Calculated properties

Q: What does r²SCAN give for a Ni dopant on a Si site in Si2N2O (No. 36) (net spin 4 μB at charge 0 and 3 μB at charge -1) (remark: the spin is unsure)?
A: The ΔQ (0/-1) is 0.86 amu^½ Å and the largest atom displacement on changing charge state, 0/-1 is 0.08 Å.